cubic carbon (C) (Fd3̄m) (under a constant hydrostatic pressure of 4 GPa, in tension along [111], other stresses relaxed, stress and strain counted from the hydrostatic state) was studied in r²SCAN, where its min. phonon freq. (12.5% tensile strain, small-supercell q-points, excl. Γ acoustic modes, imaginary if < 0) equals 13.78 THz.

Within r²SCAN, Ru (P63/mmc) (in compression along [10-10], other stresses relaxed) is found to have a min. phonon freq. (8% compressive strain, small-supercell q-points, excl. Γ acoustic modes, imaginary if < 0) of 2.92 THz and a min. phonon freq. (10% compressive strain, small-supercell q-points, excl. Γ acoustic modes, imaginary if < 0) of 0.53 THz.

cubic ruthenium aluminide (RuAl) (Pm3̄m) (in uniaxial strain normal to (110), lateral lattice held) was studied in r²SCAN (remark: run without spin, though a magnetic state lies lower at the highest stress), where its min. phonon freq. (12% tensile strain, small-supercell q-points, excl. Γ acoustic modes, imaginary if < 0) equals 1.99 THz and its min. phonon freq. (15% tensile strain, small-supercell q-points, excl. Γ acoustic modes, imaginary if < 0) equals 1.62 THz.

cubic cobalt disilicide (CoSi₂) (Fm3̄m) (fluorite-type structure, under a constant hydrostatic pressure of 4 GPa, in shear on (001) along [110], other stresses relaxed, stress and strain counted from the hydrostatic state) was studied in r²SCAN, where its lowest vibrational frequency of a small supercell strained 10.5% in shear (rigid translations removed, imaginary shown as negative) equals 0.57 THz.

tetragonal tungsten disilicide (WSi₂) (I4/mmm) (C11b structure, in tension along [001], other stresses relaxed) was studied in r²SCAN (remark: past the first instability in r2SCAN), where its min. phonon freq. (10% tensile strain, small-supercell q-points, excl. Γ acoustic modes, imaginary if < 0) equals -1.16 THz and its min. phonon freq. (15% tensile strain, small-supercell q-points, excl. Γ acoustic modes, imaginary if < 0) equals -3.29 THz.

Within r²SCAN, Al (Fm-3m) (in compression along [110], other stresses relaxed) (remark: past the first instability in r2SCAN) is found to have a min. phonon freq. (14% compressive strain, small-supercell q-points, excl. Γ acoustic modes, imaginary if < 0) of -2.06 THz, a min. phonon freq. (16% compressive strain, small-supercell q-points, excl. Γ acoustic modes, imaginary if < 0) of -3.60 THz and a min. phonon freq. (25% compressive strain, small-supercell q-points, excl. Γ acoustic modes, imaginary if < 0) of -8.84 THz.

Within r²SCAN, cubic indium phosphide (InP) (F4̄3m) (in compression along [100], other stresses relaxed) is found to have a min. phonon freq. (24% compressive strain, small-supercell q-points, excl. Γ acoustic modes, imaginary if < 0) of 1.44 THz.

rhombohedral lithium niobate (LiNbO₃) (R3c) (LiNbO3-type structure, in compression along [0001], other stresses relaxed) was studied in r²SCAN, where its min. phonon freq. (14% compressive strain, small-supercell q-points, excl. Γ acoustic modes, imaginary if < 0) equals 3.94 THz and its min. phonon freq. (16% compressive strain, small-supercell q-points, excl. Γ acoustic modes, imaginary if < 0) equals 3.98 THz.